Calculated properties

Within PBEsol, NaSe [P63/mmc] is found to have a mean electron effective mass of 0.22 m_e.

Within r2SCAN+D3(BJ), In2Ga2Se5Te [Cm] is found to have a mean electron effective mass of 0.14 m_e.